Calculated properties

According to rev-vdW-DF2, OSiO adsorbate on Mo3Si(110), Si-terminated has a net QTAIM charge on the adsorbate of -1.64 e, a ΔΦ_ads at an area of 1.35 nm² per adsorbate of 0.31 eV and a highest harmonic wavenumber of the adsorbate of 809 cm^-1.

At the r2SCAN+rVV10 level, Mo(NMe2)4 adsorbed on Co(0001), with a full layer of H in fcc hollows (molecularly adsorbed at 1.19 per nm²) shows a net atoms-in-molecules (Bader) charge on the adsorbate of 0.38 e, an adsorbate-induced work-function shift, Δφ of -2.30 eV and an absolute Hirshfeld spin moment of the adsorbate of 0.45 μB.

According to rev-vdW-DF2, MoCp(CO)2(NO) adsorbed on Mo(110) precovered with 11.4 H per nm² (surface cell area 1.75 nm²) (remark: an adsorbed state may be short-lived) has a net QTAIM charge on the adsorbate of -2.65 e, a ΔWF on adsorption of -0.55 eV and a highest harmonic wavenumber of the adsorbate of 3158 cm^-1.

According to rev-vdW-DF2, H* on I-precovered, Al/Ni-terminated NiAl(110) (3.2 I/nm²) (surface cell area 0.94 nm²) has a net QTAIM charge on the adsorbate of -0.41 e, a ΔWF on adsorption of -0.04 eV and a highest harmonic wavenumber of the adsorbate of 1096 cm^-1.

At the rev-vdW-DF2 level, adsorbed CH3C(CH)OH on Co/Si-terminated CoSi2(110) shows a net QTAIM charge on the adsorbate of -0.59 e, a ΔΦ_ads at an area of 1.21 nm² per adsorbate of -0.54 eV and a highest harmonic wavenumber of the adsorbate of 3223 cm^-1.

According to r2SCAN+rVV10, HfCl4 adsorbed on Cu(100), with half a layer of Cl in fourfold hollows (c(2×2)) (molecularly adsorbed at 0.99 per nm²) has a net atoms-in-molecules (Bader) charge on the adsorbate of 0.00 e and an adsorbate-induced work-function shift, Δφ of 0.17 eV.

At the rev-vdW-DF2 level, Al(hfac) adsorbed on Rh(111) (hfac: hexafluoroacetylacetonate) shows a net QTAIM charge on the adsorbate of 0.28 e, a ΔΦ_ads at an area of 1.57 nm² per adsorbate of 0.06 eV and a highest harmonic wavenumber of the adsorbate of 3044 cm^-1.

At the r2SCAN+rVV10 level, AlMe3 adsorbed on Ru(0001), with a quarter layer of O in hcp hollows (2×2) (molecularly adsorbed at 0.99 per nm²) (remark: partly dissociated, with a bond stretched by over 18%; at best metastable, as a reacted form is lower in r2SCAN+rVV10) shows a net atoms-in-molecules (Bader) charge on the adsorbate of 0.75 e and an adsorbate-induced work-function shift, Δφ of -0.69 eV.

According to r2SCAN+rVV10, AlCl3 adsorbed on Ge(100)-(2×1), with one OH and one H on each dimer, and every OH on the same side of the row (coverage 0.78 per nm², intact) has a net atoms-in-molecules (Bader) charge on the adsorbate of 0.00 e and an adsorption-induced vacuum level shift of 0.80 eV.

At the rev-vdW-DF2 level, cyclo[CCHCHCHCH]/Al3Ta(110) adsorption system (Al-terminated surface) shows a net QTAIM charge on the adsorbate of -1.49 e, a ΔΦ_ads at an area of 1.4 nm² per adsorbate of 0.33 eV and a highest harmonic wavenumber of the adsorbate of 3123 cm^-1.

According to r2SCAN+rVV10, SiCl4 adsorbed on α-cristobalite SiO2(101) with 4.9 Si-CH3 per nm² (coverage 0.61 per nm², intact) has a net atoms-in-molecules (Bader) charge on the adsorbate of 0.00 e and an adsorption-induced vacuum level shift of 0.05 eV.

At the r2SCAN+rVV10 level, Ti(NMe2)4 adsorbed on bare RuAl(110) (molecularly adsorbed at 1.00 per nm²) shows a net atoms-in-molecules (Bader) charge on the adsorbate of -0.13 e and an adsorbate-induced work-function shift, Δφ of -1.44 eV.